Crystal	Space group	Theory	Result
Fe3Co2Ni	P-3m1	GGA-PBE	softest optical mode frequency at q = 0 (negative if unstable) 85.46 1/cm
In3Ga2As3Sb2	R3m	PET-OMat-S+D3(BJ) (machine-learned potential)	softest optical mode frequency at q = 0 (negative if unstable) 25.44 1/cm
YSc₅N₆	C2/m	PET-OMAD-S (machine-learned potential)	softest optical mode frequency at q = 0 (negative if unstable) 190.9 1/cm
TiFeSb₄	I422	SevenNet-l3i5 (machine-learned potential)	softest optical mode frequency at q = 0 (negative if unstable) -140.1 1/cm
zinc metatitanate	Pna2₁	r²SCAN	softest optical mode frequency at q = 0 (negative if unstable) 90.38 1/cm
GeBi2Se2Te2	R-3m	GGA-PBEsol	softest optical mode frequency at q = 0 (negative if unstable) 35.36 1/cm
Co₂Ni	P3̄m1	MEAM (force field)	softest optical mode frequency at q = 0 (negative if unstable) 138.8 1/cm
Y₂Ni₂SiTe	R3m	PET-OMat-S+D3(BJ) (machine-learned potential)	softest optical mode frequency at q = 0 (negative if unstable) 106.2 1/cm
HfTa2Nb2C5	Imm2	PET-OMAD-S (machine-learned potential)	softest optical mode frequency at q = 0 (negative if unstable) 94.68 1/cm
Hg2Zn3S4Se	Imm2	PET-MAD-S 1.6 (machine-learned potential)	softest optical mode frequency at q = 0 (negative if unstable) 16.98 1/cm
GaAl₃PSb₃	Cm	GGA-PBEsol	softest optical mode frequency at q = 0 (negative if unstable) 46.21 1/cm
Na₃Ag₂Cl₅	C2/m	GGA-PBE	softest optical mode frequency at q = 0 (negative if unstable) 40.98 1/cm
PtPdNi₂	Pmmm	EAM (force field)	softest optical mode frequency at q = 0 (negative if unstable) 82.27 1/cm
Ti₃CN₂	P3̄m1	GGA-PBE	softest optical mode frequency at q = 0 (negative if unstable) 168.4 1/cm
InGaAlP3	P3m1	PET-OMat-S (machine-learned potential)	softest optical mode frequency at q = 0 (negative if unstable) 57.20 1/cm
Al₅PAs₄	I4̄m2	GGA-PBEsol	softest optical mode frequency at q = 0 (negative if unstable) 71.65 1/cm; average electronic part of the relative permittivity 9.323; zero-frequency electronic refractive index (directional average) 3.053